r2SCAN+rVV10 run on Sr2NiRhGe2 [Ibam] finished: volume = 24.1 Å^3/atom
r2SCAN with HSE06 band edges run on Ag2BeGeSe4 [I-4], Ge on Se's site, in the growth that favours it most finished: E_form (EF at midgap) = 1.96 eV
r2SCAN+rVV10 with HSE06 band edges run on Ga2TeS2 [I41md], fluorine-for-tellurium substitution finished: E(+/0) - E_VBM = 1.32 eV, E_CBM - E(+/0) = 1.70 eV, E(0/-) - E_VBM = 1.55 eV, E_CBM - E(0/-) = 1.47 eV
HSE run on Ca4GeN4 [P21/c], Ge vacancy finished: E(4+/3+) - E_VBM = 0.60 eV, E_CBM - E(4+/3+) = 1.85 eV, E(3+/2+) - E_VBM = 1.03 eV, E_CBM - E(3+/2+) = 1.42 eV, E(2+/+) - E_VBM = 1.50 eV, E_CBM - E(2+/+) = 0.96 eV
HSE run on gallium phosphide, magnesium-for-gallium substitution adjacent to a gallium vacancy (remark: Mg_Ga–v_Ga can rearrange into a lower defect; shallow levels aren't counted) finished: lower limit of the stable charge-state range = -4 e
HSE run on CaFe2O4 [Pnma], (001) surface, ending in O over O and Ca, from the bulk band edges finished: conduction band minimum below the vacuum level = 3.72 eV
r²SCAN run on (110) RhSr2 surface [Fm-3m], terminated by a half-occupied layer of RhSr2, with RhSr2 beneath finished: mean tensile surface stress (τ11 + τ22)/2 = 0.9 N/m
r2SCAN+rVV10 run on (001) ZrIn2F6 surface [C2/m], In-terminated, with 2 F beneath finished: displacement of surface indium atoms away from the middle of the slab = 0.02 angstrom